Calculated properties

Within rev-vdW-DF2, the conversion of adsorbed H$_2$O and adsorbed chlorine into adsorbed HCl and adsorbed OH on W(110) (remark: not checked against measurements) is found to have a reaction energy E$_{rxn}$, non-interacting separate adsorbates of 1.05 eV.
Within ωB97M-V//r2SCAN+rVV10, the reaction O-H* + Mo(MeCp)(CO)2(NO) → O-Mo(CO)2(NO)* + MeCpH (Mo(MeCp)(CO)2(NO) = dicarbonyl(methylcyclopentadienyl)(nitrosyl)molybdenum) at a full inhibitor layer of (dimethylamino)trimethylsilane (bound by SiMe3(NMe2) + H* → SiC3H9* + C2H7N; 2.7 per nm²) on amorphous Al$_2$O$_3$ with 7.2×10¹⁴ OH/cm² (slab cell with a surface area of 1.11 nm²) (remark: not checked against measurements; one patch of a glass that a learned potential made; the slab has a lower form) is found to have a ΔE$_r$ for forming the adsorbed products from the non-interacting reactants of 1.54 eV and a ΔE$_r$ for non-interacting reactants going to non-interacting products of 1.06 eV.
the elementary step Ni(CH$_3$CH(CH$_3$)NCHCHNC(CH$_3$)CH$_3$)* ⟶ Ni* + CH$_3$CH(CH$_3$)NCHCHNC(CH$_3$)CH$_3$* on Al/Ni-terminated NiAl(110) was studied in rev-vdW-DF2 (remark: this method puts whole depositions too far uphill), where its reaction energy E$_{rxn}$, non-interacting separate adsorbates equals 0.26 eV.
splitting of chemisorbed or physisorbed CH$_2$NH into CH$_2$* + NH* on aluminum-terminated θ-CuAl$_2$(001) was studied in optB88-vdW//rev-vdW-DF2 (remark: not checked against measurements), where its reaction energy E$_{rxn}$, non-interacting separate adsorbates equals -1.02 eV.